Task: estimate the HSE06 on r2SCAN geometries result for an O atom (bonded to 1 Ga and 3 Zn; 2.84 Å from the defect) at an O vacancy holding one H (charge -1; as H on metal; the missing O was bonded to 1 Ga and 3 Zn; nearest metals Zn at 1.8 Å, Zn at 1.9 Å, Zn at 1.9 Å, Ga at 2.3 Å and Zn at 3.2 Å) in a-GaZnO (Ga:Zn = 1:2) (remark: such values missed their lab check; a learned potential made the glass; metals trap two of the electrons, and in HSE06 such forms are almost never as stable as charge +1).
Answer: quadrupole coupling C_Q of ¹⁷O 3.53 MHz

Task: estimate the DFT-r2SCAN result for an O atom (bonded to 4 In; 3.52 Å from the defect) at an O vacancy holding two H (charge 0; as two H on metals; the missing O was bonded to 4 In; nearest metals In at 1.7 Å, In at 2.4 Å, In at 2.4 Å, In at 2.8 Å and Zn at 3.7 Å) in a-InZnO (In:Zn = 2:1) (remark: such values missed their lab check; a learned potential made the glass; includes a lasting rearrangement of the glass).
Answer: quadrupole coupling C_Q of ¹⁷O -2.30 MHz and field-gradient asymmetry η 0.82

Q: What does LAK on r2SCAN geometries give for an O atom (bonded to 3 Ga; to 1 In and 2 Ga without the defect; 3.43 Å from the defect) at an O vacancy (charge +2; the missing O was bonded to 3 Ga; nearest metals Ga at 2.0 Å, Ga at 2.1 Å, Ga at 2.2 Å, In at 3.2 Å and Ga at 3.7 Å) in a-InGaO (In:Ga = 1:2) (remark: such values missed their lab check; a learned potential made the glass; includes a lasting rearrangement of the glass)?
A: The quadrupole coupling C_Q of ¹⁷O is 4.34 MHz.

Task: estimate the DFT-r2SCAN result for an O atom (bonded to 3 Ga; 2.83 Å from the defect) at an O vacancy (charge 0; the missing O was bonded to 3 Ga and 1 Zn; nearest metals Ga at 1.6 Å, Ga at 1.8 Å, Ga at 2.1 Å, Zn at 2.7 Å and Ga at 3.5 Å) in a-GaZnO (Ga:Zn = 5:1) (remark: such values missed their lab check; a learned potential made the glass).
Answer: quadrupole coupling C_Q of ¹⁷O 5.43 MHz and field-gradient asymmetry η 0.31

Q: What does LAK on r2SCAN geometries give for an O atom (bonded to 3 In and 1 Zn at 2.11 to 2.31 Å) in a-InZnO (In:Zn = 5:1) (melt-quench model no. 5, without defects) (remark: such values missed their lab check; a learned potential made the glass)?
A: The quadrupole coupling C_Q of ¹⁷O is 2.98 MHz.

Q: What does LAK on r2SCAN geometries give for an O atom (bonded to 4 Ga; 3.18 Å from the defect) at an O vacancy (charge +2; the missing O was bonded to 1 In and 2 Ga; nearest metals In at 2.4 Å, Ga at 2.9 Å, In at 3.3 Å, Ga at 3.4 Å and Ga at 3.5 Å) in a-InGaO (In:Ga = 1:1) (remark: such values missed their lab check; a learned potential made the glass; includes a lasting rearrangement of the glass)?
A: The quadrupole coupling C_Q of ¹⁷O is -3.65 MHz.

Q: What does DFT-r2SCAN give for an O atom (bonded to 2 Ga and 1 Zn; 3.47 Å from the defect) at an O vacancy holding one H (charge +1; as H on metal; the missing O was bonded to 2 Ga and 2 Zn; nearest metals Zn at 1.9 Å, Ga at 1.9 Å, Zn at 2.4 Å, Ga at 2.4 Å and Zn at 3.4 Å) in a-GaZnO (Ga:Zn = 2:1) (remark: such values missed their lab check; a learned potential made the glass)?
A: The quadrupole coupling C_Q of ¹⁷O is 5.02 MHz and the field-gradient asymmetry η is 0.21.

Task: estimate the DFT-r2SCAN result for an O atom (bonded to 3 Ga; 2.74 Å from the defect) at an O vacancy (charge 0; the missing O was bonded to 3 Ga; nearest metals Ga at 1.4 Å, Ga at 1.5 Å, Ga at 2.8 Å, Ga at 3.2 Å and Ga at 3.3 Å) in glassy Ga2O3 (remark: such values missed their lab check; a learned potential made the glass).
Answer: quadrupole coupling C_Q of ¹⁷O 6.07 MHz and field-gradient asymmetry η 0.35